Computed values

the reaction MoO2F2(g) + 3/2 Si2H6(g) → Mo(s) + SiF2(g) + 2 SiO(g) + 9/2 H2(g) by rev-vdW-DF2 (remark: this method missed its lab check, putting depositions too far uphill) → reaction energy (electronic) 1.78 eV, free energy of reaction, ΔGr, at 200 °C and a partial pressure of 1 bar for each gas -1.41 eV, free energy of reaction, ΔGr, at 300 °C and a partial pressure of 1 bar for each gas -2.01 eV, free energy of reaction, ΔGr, at 400 °C and a partial pressure of 1 bar for each gas -2.62 eV
reaction Ti(CH3)2Cp2(g) + 3 [Al(CH3)2Cl]2(g) + 13/2 H2(g) → Al3Ti(s) + 3 Al(CH3)Cl2(g) + 2 CpH(g) + 11 CH4(g) by rev-vdW-DF2 (remark: this method missed its lab check, putting depositions too far uphill) → reaction energy (electronic) -2.68 eV, free energy of reaction, ΔGr, at 200 °C and a partial pressure of 1 bar for each gas -5.42 eV, free energy of reaction, ΔGr, at 300 °C and a partial pressure of 1 bar for each gas -6.14 eV, free energy of reaction, ΔGr, at 400 °C and a partial pressure of 1 bar for each gas -6.81 eV